Computed values

Crystal, Space group, Case, Method, Calculated widest band gap in the vicinity of the Fermi level [eV], Calculated HOMO-LUMO energy gap ΔEHL [eV]
Tl5F3Br2, C2/m, "Cl incorporated on the F sublattice (4-fold site), substitution level 1/9", HLE17, 3.256, 3.256